Calculated properties

aqueous conversion of [Co(C2H3N3)(H2O)5]²⁺ (octahedral, quartet, ligand bound by 1 ring N, protonated at ring N) to [Co(C2H3N3)(H2O)4]²⁺ (trigonal bipyramidal, quartet, ligand bound by 1 ring N, protonated at ring N), balanced by liquid water; ligand, in any protonation state: 1,2,3-triazole
functional: r2SCAN-D4/SMD//B3LYP-D4 with no outer waters
remark: not checked against measurements
standard Gibbs energy change at 25 °C: 20.0 kJ/mol

CCHCHCCC adsorbed on Ru(10-11)
functional: rev-vdW-DF2
net Bader charge on the adsorbate: -1.45 e
work function change on adsorption (one adsorbate per 0.93 nm²): -0.50 eV
highest harmonic wavenumber of the adsorbate: 3078 cm-1

3C-silicon carbide in F-43m, (P_Si–V_C) defect complex, in its lowest form at each charge
functional: r2SCAN
remark: not checked against measurements
transition level above valence band (+1/0): 1.68 eV
pressure coefficient of the transition level's height above the valence band (+1/0): 0 meV/GPa
pressure coefficient of the transition level's depth below the conduction band (+1/0): -2 meV/GPa

metallic rhodium (Rh) in Fm-3m, point defect He_i, another low site, He next to 4 Rh, 1.65 Å from the nearest ideal Rh site
functional: r2SCAN
remark: not checked against measurements
relative energy (above r2SCAN's most stable site, which has He next to 6 Rh; without zero-point energy): 0.15 eV

amorphous In-Ga-Zn oxide (In:Ga:Zn = 4:2:3), O atom (neighbours Zn at 2.02 Å (which has 5 O), In at 2.09 Å (4 O), In at 2.32 Å (5 O), In at 2.33 Å (5 O); 2.53 Å from the defect) at an O vacancy (charge +2; the missing O was bonded to 1 In, 1 Ga and 1 Zn; nearest metals Zn at 2.1 Å, Ga at 2.4 Å, In at 2.5 Å, In at 3.0 Å and Zn at 3.0 Å)
functional: r2SCAN ΔSCF
remark: not checked against measurements; a learned potential made the glass; without the cell's charged background, about 0.2 eV higher per unit of positive charge
core-level O 1s binding-energy shift (relative to its element's mean in the defect-free film): 0.12 eV

CH3(ads) on Ir(111), 1.03 nm² cell
functional: rev-vdW-DF2
remark: at best metastable in rev-vdW-DF2; a forced packing, past saturation
work function (13.6 per nm²): 4.06 eV
mean Bader charge per adsorbate (13.6 per nm²): -0.14 e

non-crystalline In-Ga oxide of metal composition In:Ga = 1:1, Ga atom (bonded to 4 O; to 5 O without the defect; 2.51 Å from the defect) at an O vacancy (charge 0; the missing O was bonded to 3 Ga; nearest metals Ga at 1.5 Å, Ga at 1.7 Å, Ga at 2.5 Å, In at 3.0 Å and Ga at 3.3 Å)
functional: LAK on r2SCAN geometries
remark: such values missed their lab check; a learned potential made the glass
quadrupole coupling C_Q of ⁷¹Ga: 27.3 MHz

AlN (wurtzite), Y content 16.7% of all cation sites, Y in alternate (0001) layers only, stress-free, Al40Y8N48 cell, single domain
functional: r2SCAN+rVV10
remark: not checked against measurements
elastic constant C11: 314 GPa
elastic constant C12: 134 GPa
elastic constant C13: 117 GPa
elastic constant C33: 302 GPa
elastic constant C44: 88 GPa